First-principles data

Crystal & Case & Theory & Remark & Change in initial-state Hf 4f binding energy caused by the defect at one atom 3.0 Å from its centre [eV] & Change in initial-state Hf 4f binding energy caused by the defect at one atom 3.1 Å from its centre [eV] & Change in initial-state Hf 4f binding energy caused by the defect at one atom 3.2 Å from its centre [eV] & Change in initial-state O 1s binding energy caused by the defect at one atom 3.5 Å from its centre [eV] & Change in initial-state Mo 3d binding energy caused by the defect at one atom 3.5 Å from its centre [eV] & Defect-induced chemical shift of the hafnium 4f binding energy (initial state, one atom, 3rd highest value among 3 environments at 3.6 Å from the defect centre) [eV] \\
\hline
Mo(110)/monoclinic HfO2(010)/Mo(110) with an excess of 5.6 O atoms nm⁻² & Al on Hf's site (3.3 Å into the monoclinic HfO2(010) from the electrode's outer plane; nearest its centre are Al at 0.0 Å, O at 1.8 Å and O at 1.8 Å) in a stack & PBEsol on r2SCAN geometries & atoms' shifts narrowly missed their lab check; one small model of the interface; atoms move off their sites & -0.09 & -0.12 & 0.04 & 0.02 & 0.04 & 0.00 \\